First-principles data

Al3InBN5 in P2_1; HSE06 hybrid DFT; energy of formation -1.0 eV/atom